Calculated properties

inward diffusion of B at the Si-terminated C49-TiSi2(021) surface, axes a < c < b, 1.2 B atoms/nm², from its most stable site on the surface to that up to 2.37 Å deep / RPBE + harmonic transition-state theory on rescaled rev-vdW-DF2 geometries and vibrations (remark: not checked against measurements; the real surface would probably be partly covered by its own adatoms; the saddle leads to a state with a displaced host atom) / lg(k/s⁻¹) at 200 °C: -1.8 / lg(k/s⁻¹) at 300 °C: 0.8 / lg(k/s⁻¹) at 400 °C: 2.6
Si40O40N18C10H14 model of amorphous SiOCN with 11 at.% hydrogen, reaction Si-O + HBr → Si-Br + H-O of one molecule with one Si-O bond, one bond selected for low ETS, r = 1.63 Å, CN(attacked Si) = 4 O, CN(leaving O) = 2 Si, θ(Si–O–Si) = 156° / transition-state theory on r2SCAN+rVV10 (remark: not checked against measurements; the glass is a bond-switching model; may be several orders of magnitude too high; no tunnelling or back reaction) / log₁₀ of the elementary-step rate constant in s⁻¹ once the molecule has reached the bond, at 25 °C: -7.1 / base-10 logarithm of the per-bond reaction rate in s⁻¹ under equilibrium with the gas phase (p = 1 bar, T = 25 °C): -7.1
outward N diffusion step at the RuAl(110) surface terminated by Al and Ru, N areal density 1.3 nm⁻², from the energetically preferred site 2.15–4.3 Å below the surface to that in the top 2.15 Å / RPBE + harmonic transition-state theory on rescaled rev-vdW-DF2 geometries and vibrations (remark: not checked against measurements) / lg(k/s⁻¹) at 200 °C: -0.1 / lg(k/s⁻¹) at 300 °C: 2.2 / lg(k/s⁻¹) at 400 °C: 3.9
OSG (SiCOH) with a Si-CH2-Si to Si-O-Si ratio of 1:3 (Si32C16O48H32 cell), reaction Si-C + CH3OH → Si-OCH3 + H-C of one molecule with one Si-C bond, attack on Si bonded to 3 O and 1 C, cleaving one 1.84 Å bond to C that carries 2 H and 2 Si, at 106°, 111° and 117° to that bond, site chosen for low product energy / transition-state theory on r2SCAN+rVV10 (remark: not checked against measurements; the glass is a bond-switching model; may be several orders of magnitude too high; no tunnelling or back reaction) / log₁₀ of the elementary-step rate constant in s⁻¹ once the molecule has reached the bond, at 25 °C: -25.5 / base-10 logarithm of the per-bond reaction rate in s⁻¹ under equilibrium with the gas phase (p = 1 bar, T = 25 °C): -25.5
F in-diffusion at Si-terminated tetragonal MoSi2(112), initial state: most stable surface site, final state: most stable subsurface site down to 2.15 Å, moving atom: the most weakly adsorbed of 4 F per cell (4.8 nm⁻²), others remain adsorbed / RPBE + harmonic transition-state theory on rescaled rev-vdW-DF2 geometries and vibrations (remark: not checked against measurements; the highest saddle may be that of a move along the surface; the saddle leads to a state with a displaced host atom) / lg(k/s⁻¹) at 200 °C: -39.5 / lg(k/s⁻¹) at 300 °C: -30.4 / lg(k/s⁻¹) at 400 °C: -24.0
outward diffusion of H at the Ni/Si-terminated NiSi(010) surface, axes b < a < c, the most weakly bound atom of an adsorbed layer of 10.4 H atoms/nm² (6 per cell), with the others left on the surface, from its most stable site up to 2.15 Å deep to that on the surface, no tunneling / RPBE + harmonic transition-state theory on rescaled rev-vdW-DF2 geometries and vibrations (remark: not checked against measurements) / lg(k/s⁻¹) at 200 °C: 10.6 / lg(k/s⁻¹) at 300 °C: 11.0 / lg(k/s⁻¹) at 400 °C: 11.3
hydrogenated amorphous silicon carbide (SiC:H) with 42% H (modelled as Si40C44H60), reaction Si-C + HCl → Si-Cl + H-C of one molecule with one Si-C bond, at one 1.92 Å bond picked as typical, with the attacked Si bonded to 4 C, and the leaving C to 2 H and 2 Si at angles of 103°, 109° and 120° to the bond / transition-state theory on r2SCAN+rVV10 (remark: not checked against measurements; the glass is a bond-switching model; may be several orders of magnitude too high; no tunnelling or back reaction) / log₁₀ of the elementary-step rate constant in s⁻¹ once the molecule has reached the bond, at 25 °C: 6.8 / base-10 logarithm of the per-bond reaction rate in s⁻¹ under equilibrium with the gas phase (p = 1 bar, T = 25 °C): -42.7
bulkward diffusion of O at ε-TaN(10-11) (N termination), O overlayer of areal density 9.5 nm⁻² (8 atoms per cell), most weakly held atom penetrating from its optimal site no more than 2.15 Å beneath the surface to its optimal site 2.15 to 4.3 Å beneath it, remainder left adsorbed / BEEF-vdW + harmonic transition-state theory on rescaled rev-vdW-DF2 geometries and vibrations (remark: not checked against measurements; the layer reconstructs the surface, and other reconstructions may be lower; a whole plane shifted sideways, so it may depend on the slab's size; the saddle leads to a state with a displaced host atom) / lg(k/s⁻¹) at 200 °C: -10.9 / lg(k/s⁻¹) at 300 °C: -6.8 / lg(k/s⁻¹) at 400 °C: -3.9
H in-diffusion at the ferromagnetic Co(0001) surface, most weakly bound H of a 14.7 atoms/nm² adlayer (7 per cell), others left on the surface, from its most stable site ≤2.15 Å deep to the most stable one 2.15–4.3 Å deep, no tunneling / r2SCAN+rVV10 + harmonic transition-state theory on rescaled rev-vdW-DF2 geometries and vibrations (remark: not checked against measurements) / lg(k/s⁻¹) at 200 °C: 5.6 / lg(k/s⁻¹) at 300 °C: 6.9 / lg(k/s⁻¹) at 400 °C: 7.8
inward diffusion of B at the Rh(110) surface, 1.6 B atoms/nm², from its most stable site on the surface to that up to 2.15 Å deep / BEEF-vdW + harmonic transition-state theory on rescaled rev-vdW-DF2 geometries and vibrations (remark: not checked against measurements) / lg(k/s⁻¹) at 200 °C: 6.9 / lg(k/s⁻¹) at 300 °C: 8.0 / lg(k/s⁻¹) at 400 °C: 8.7
inward diffusion of P at the Co/Si-terminated CoSi2(110) surface, 1.2 P atoms/nm², from its most stable site on the surface to that up to 2.15 Å deep / rev-vdW-DF2 + harmonic transition-state theory (remark: not checked against measurements; the saddle leads to a state with a displaced host atom) / lg(k/s⁻¹) at 200 °C: -23.6 / lg(k/s⁻¹) at 300 °C: -17.3 / lg(k/s⁻¹) at 400 °C: -12.9
a-Si:H supercell of composition H12Si108 (hydrogen atomic fraction 10%), reaction Si-H + CH3OH → Si-OCH3 + H2 of one molecule with one Si-H bond, representative site, Si–H bond 1.49 Å, attacked Si bound to 1 H and 3 Si, leaving H bound to 1 Si / transition-state theory on r2SCAN+rVV10 (remark: not checked against measurements; a learned potential made the glass; may be several orders of magnitude too high; no tunnelling or back reaction) / log₁₀ of the elementary-step rate constant in s⁻¹ once the molecule has reached the bond, at 25 °C: -24.1
Cl diffusion into the Al-terminated γ-TiAl(110) surface, indices of the four-atom cell, 1.5 Cl atoms/nm², from its most stable site on the surface to that up to 2.15 Å deep / BEEF-vdW + harmonic transition-state theory on rescaled rev-vdW-DF2 geometries and vibrations (remark: not checked against measurements; the saddle leads to a state with a displaced host atom) / lg(k/s⁻¹) at 200 °C: -34.6 / lg(k/s⁻¹) at 300 °C: -26.5 / lg(k/s⁻¹) at 400 °C: -20.8
amorphous phase of GeSe, reaction Ge-Se + NH3 → Ge-NH2 + H-Se of one molecule with one Ge-Se bond, site selected for a low-lying product state, Ge–Se distance 2.51 Å, first shell of 3 Se for the attacked Ge and 2 Ge for the leaving Se, Ge–Se–Ge = 101° / transition-state theory on r2SCAN+rVV10 (remark: not checked against measurements; a learned potential made the glass; may be several orders of magnitude too high; the attacked bond doesn't fully break; no tunnelling or back reaction) / log₁₀ of the elementary-step rate constant in s⁻¹ once the molecule has reached the bond, at 25 °C: -5.7 / base-10 logarithm of the per-bond reaction rate in s⁻¹ under equilibrium with the gas phase (p = 1 bar, T = 25 °C): -17.7
outward hopping of N at the Al termination of Al3Ti(110), most weakly bound atom of a 5.7 atoms/nm² N adlayer (4 per cell), the rest remaining adsorbed, from its most stable site at a depth of 2.15–5 Å to its most stable subsurface site within 2.15 Å of the surface / rev-vdW-DF2 + harmonic transition-state theory (remark: not checked against measurements; a lower route may have been missed) / lg(k/s⁻¹) at 200 °C: 3.7 / lg(k/s⁻¹) at 300 °C: 5.3 / lg(k/s⁻¹) at 400 °C: 6.5
O out-diffusion at the Cu(100) surface, adsorbate density 5.1 O nm⁻² (3/cell), subsurface-to-surface path of the weakest-bound atom between its lowest-energy sites, initial depth up to 2.15 Å, remaining adsorbates on the surface / RPBE + harmonic transition-state theory on rescaled rev-vdW-DF2 geometries and vibrations (remark: not checked against measurements) / lg(k/s⁻¹) at 200 °C: 8.8 / lg(k/s⁻¹) at 300 °C: 9.5 / lg(k/s⁻¹) at 400 °C: 10.0